Simulation summary

formula, symmetry, case, theory, cell volume per atom [Å3/atom]
WPtNi2, I-4m2, -, DFT (LDA), 13
hexagonal Cd2LaZn3, "P6/mmm, no. 191", -, DFT-PBEsol, 20
cubic Ti3Sn, "Pm-3m, no. 221", -, SevenNet-l3i5 (machine-learned potential), 18
Cs2CaBrClI2, Immm, -, DFT-r2SCAN, 43
tetragonal Cd2SeTe, "P-4m2, no. 115", -1.5% uniaxial strain along [001], DFT (LDA), 30
trigonal Al3AsSb2, "P3m1, no. 156", at 0.5 GPa, DFT-HSE06, 27
Sc2S2Se, Immm, +1% uniaxial strain along [001], DFT (LDA), 21
cubic RbTaF3, "Pm-3m, no. 221", -2.25% biaxial strain in the (001) plane, DFT-HSE06, 16